DFT results

melt-quenched amorphous 67HfO2-26SiO2-7ZrO2 (mol%) by r²SCAN+rVV10 (remark: a learned potential made the glass) => harmonic heat capacity (500 K) 0.391 J/(g K), harmonic heat capacity (600 K) 0.407 J/(g K)